DFT results

SrZn₃Ga₉ in No. 2, neutral Vac_Ga (next to 10 Ga, 1 Sr and 3 Zn), 26-atom cell | DFT (PBEsol) | density of states within about 0.4 eV of the Fermi level: 0.359 states/eV per atom
Sc₄AsSe₃ in No. 139 | TM | density of states within about 0.4 eV of the Fermi level: 0.504 states/eV per atom
HfNi₂As₂ in No. 164 | OFR2 | density of states within about 0.4 eV of the Fermi level: 0.618 states/eV per atom
NiAl₂O₄ in No. 141, Rh_Al, 1 in 8 | N12 | density of states within about 0.4 eV of the Fermi level: 0.291 states/eV per atom | spin polarisation near the Fermi level: -93.89 % | net spin moment of the cell: 7.999 μB | largest spin moment on one atom: 1.515 μB
Ti₄CrCN₄ in No. 160, neutral Vac_C, 40-atom cell | r2SCAN+rVV10 | density of states within about 0.4 eV of the Fermi level: 0.360 states/eV per atom | spin polarisation near the Fermi level: -2.65 % | net spin moment of the cell: 9.342 μB | largest spin moment on one atom: 2.433 μB
Ta₃Nb₂TiC₆ in No. 2, B_C (next to 2 Nb, 3 Ta and 1 Ti), 1 in 12 | DFT (PBEsol) | density of states within about 0.4 eV of the Fermi level: 0.335 states/eV per atom
Cu3Au-type MnPd₃ | MVS | density of states within about 0.4 eV of the Fermi level: 0.735 states/eV per atom | spin polarisation near the Fermi level: -24.94 % | largest spin moment on one atom: 4.168 μB [experiment: MnPd3 (phase not stated): ordered moment 4 μB (for Mn, neutron diffraction)]
Hf₂Nb₂TiC₅ in No. 160 | DFT (PBEsol) | density of states within about 0.4 eV of the Fermi level: 0.285 states/eV per atom
Hf₅Ga₃ in No. 193, neutral Vac_Hf (8-fold site), 32-atom cell | DFT (PBEsol) | density of states within about 0.4 eV of the Fermi level: 0.801 states/eV per atom
La2Au7Al3 in P2/m, Si substituting for Al (next to 2 Al and 6 Au), 1 in 6 | r2SCAN meta-GGA | density of states within about 0.4 eV of the Fermi level: 0.409 states/eV per atom
NbGe₂ in No. 153, W_Nb, 1 in 9 | r2SCAN meta-GGA | density of states within about 0.4 eV of the Fermi level: 0.330 states/eV per atom
W5Mo7 in P2/m, neutral W vacancy (site 4 of 4), 24-atom cell | DFT-LDA | density of states within about 0.4 eV of the Fermi level: 0.598 states/eV per atom
CaMgCu in No. 129 | DFT (PBEsol) | density of states within about 0.4 eV of the Fermi level: 0.588 states/eV per atom
ZrFeZn₄ in No. 216, Ru_Fe, 1 in 4 | DFT (PBEsol) | density of states within about 0.4 eV of the Fermi level: 0.218 states/eV per atom
TmNi₄In in No. 216 | HSE06 hybrid DFT | density of states within about 0.4 eV of the Fermi level: 0.782 states/eV per atom | spin polarisation near the Fermi level: -52.32 % | largest spin moment on one atom: 1.206 μB
ordered ZrSe₀.₇₅Te₁.₂₅ in No. 6 | MS0 | density of states within about 0.4 eV of the Fermi level: 0.227 states/eV per atom